Simulation summary

Crystal, Space group, Case, Functional, Remark, Result
GaN, -, "Ge–F complex (GeGa–FN), N↑ − N↓ equivalent to 1 μB at q = +2 and 0 μB at q = +1", r2SCAN, "one charge is never the lowest (negative U); the pair isn't bound at some charges; such barriers missed their lab check, and real ones can be far lower", "classical electron capture barrier at charge +2 from the configuration coordinate diagram 0.11 eV; Marcus-theory energy barrier to electron capture, initial charge +2 0.09 eV; classical thermal barrier for hole capture from the 1D configuration-coordinate model, starting charge state +1 0.00 eV; ΔE_b for h⁺ capture (Marcus), initial charge state +1 0.00 eV"
beta-Ga2O3, C2/m, "Ca on Ga's site next to a vacancy of Ga, on the Ga site with 4 O neighbours at a mean 1.84 Å and the Ga site with 6 O neighbours at a mean 2.00 Å, net spin 2 μB at charge +2 and 1 μB at charge +1, in a metastable form at charge +2 and +1", HISS, "one charge is never the lowest (negative U); the same atoms are lower as another defect; may be a broken-symmetry spin state; the carrier's state changes on the way, so the curve is extrapolated; the carrier changes its orbital on the way; from an extrapolated curve; such barriers missed their lab check, and real ones can be far lower", classical electron capture barrier at charge +2 from the configuration coordinate diagram 1.66 eV
cubic O3Y2, -, "O interstitial (O_i), N↑ − N↓ equivalent to 1 μB at q = -1 and 0 μB at q = -2", DD-r²SCAN, "one charge is never the lowest (negative U); such barriers missed their lab check, and real ones can be far lower", "classical electron capture barrier at charge -1 from the configuration coordinate diagram 0.97 eV; Marcus-theory energy barrier to electron capture, initial charge -1 1.25 eV"
Si, -, "N–Al complex (NSi–AlSi), N↑ − N↓ equivalent to 0 μB at q = 0 and 1 μB at q = -1", DD-r²SCAN, "the carrier changes its orbital on the way; from an extrapolated curve; such barriers missed their lab check, and real ones can be far lower", classical electron capture barrier at charge 0 from the configuration coordinate diagram 0.09 eV
bixbyite In2O3, Ia-3, "Os on In's site, on the In site with 6 O neighbours at a mean 2.19 Å, net spin 2 μB at charge +3 and 3 μB at charge +2, in a metastable form at charge +2", r2SCAN, "from an extrapolated curve; such barriers missed their lab check, and real ones can be far lower", classical electron capture barrier at charge +3 from the configuration coordinate diagram 0.02 eV
monoclinic O2Zr, -, "Zr-site Cd (CdZr), N↑ − N↓ equivalent to 2 μB at q = +2 and 1 μB at q = +1", HISS, "the same atoms are lower as another defect; the carrier changes its orbital on the way; the host also self-traps holes; from an extrapolated curve; such barriers missed their lab check, and real ones can be far lower", "classical thermal barrier for hole capture from the 1D configuration-coordinate model, starting charge state +1 0.04 eV"
m-HfO2, -, "Al–Al complex (AlHf–AlHf), N↑ − N↓ equivalent to 1 μB at q = +1 and 0 μB at q = 0", HSE06, "the same atoms are lower as another defect; such barriers missed their lab check, and real ones can be far lower", classical electron capture barrier at charge +1 from the configuration coordinate diagram 2.06 eV
C, Fd-3m, "Be on C's site next to a vacancy of C, net spin 1 μB at charge +1 and 0 μB at charge 0", HISS, "such barriers missed their lab check, and real ones can be far lower", "classical thermal barrier for hole capture from the 1D configuration-coordinate model, starting charge state 0 0.00 eV; ΔE_b for h⁺ capture (Marcus), initial charge state 0 0.00 eV"